{"compound": "In2CuO4", "space_group": "I4/mmm, No. 139", "method": "DFT-HSE06", "volume [Å^3/atom]": 11.4}